HSE06@PBE run on GeSi2O6 (C2) finished: computed band gap = 6.68 eV
PBEsol run on GaInBN3 (P3m1, No. 156) finished: computed band gap = 0.90 eV
PBEsol0 run on GeSi3 (P3m1, No. 156), -2% biaxial strain in the (10-10) plane (remark: doubtful: the step to a band edge, which was taken from another method's bands, may not hold here) finished: computed band gap = 1.28 eV
PBEsol run on Al5Ga3N8 (P-4, No. 81), -3.6% biaxial strain in the (100) plane finished: computed band gap = 3.05 eV
B3LYP run on potassium fluoride (Fm-3m, No. 225) finished: computed band gap = 8.48 eV; vs measured: band gap 11.0 eV (NaCl structure, approximate value)
PBE run on Cs2LiOs2O6 (R-3, No. 148) finished: computed band gap = 0.00 eV
rSCAN run on In3GaPSb3 (Amm2, No. 38) finished: computed band gap = 0.00 eV
PBE run on InGaP2 (Cm), +1% biaxial strain in the (001) plane finished: computed band gap = 1.13 eV; vs measured: unstrained InGaP2 (phase not stated): band gap 1.8 eV
r2SCAN run on CdScS2Cl (P2/m, No. 10), on the lattice of CdGaS2Cl finished: computed band gap = 1.15 eV
HSE06+D3(BJ) run on ScAsSe2Te, isolated sheet finished: computed band gap = 0.61 eV
r2SCAN run on Mg2Cd3Hg3S8 (P222, No. 16) finished: computed band gap = 1.32 eV
PBEsol run on Zr3HfO8 (P-4m2), +3% biaxial strain in the (110) plane, other dimensions held finished: computed band gap = 3.99 eV
LDA run on YAl5N6 (P3m1), +4.5% biaxial strain in the (11-20) plane finished: computed band gap = 2.36 eV
r2SCAN run on Li8HfO6 (R-3) finished: computed band gap = 6.07 eV
r2SCAN run on MgInAlO4 (R3m, No. 160), -1% uniaxial strain along [1-100] finished: computed band gap = 3.32 eV
LDA run on Ti3Nb2Ru5 (P2/m, No. 10) finished: computed band gap = 0.00 eV